First-principles data

Calculations on a S-site vacancy in zinc-blende ZnS (net spin 1 μB at charge -1 and 0 μB at charge -2) with HISS (remark: such values missed their lab check) yield a vertical optical transition energy for electron ionization at q = -2 of 1.08 eV and a photon energy of vertical emission on hole capture at charge -2, if radiative of 2.84 eV.